Crystal, Space group, Functional, Result
Zr3Pd4Bi4, "I-42m, #121", DFT-PBEsol, cell volume per atom 23.7 Å3/atom
Ca2MgS3, "Cc, #9", DFT-r2SCAN, static dielectric constant κ 6.2